[r2SCAN+rVV10] a-Si3N4 slab terminated by NH2 (4.3 nm⁻²) and NH (4.3 nm⁻²), reaction NH2* + Si(nBu)(OH)3 → C4H11O3Si* + NH3 (Si(nBu)(OH)3 = butyltrihydroxysilane), simulation cell cross-section 1.16 nm² (remark: one patch of a glass that a learned potential made; the slab has a lower form): H–N separation at the saddle point for the bond that forms = 1.05 Å, Si–O separation at the saddle point for the bond that forms = 2.51 Å, dTS(O–H) of the bond cleaved in the reaction = 1.69 Å, lower bound on ν_imag of the transition state = 132 cm^-1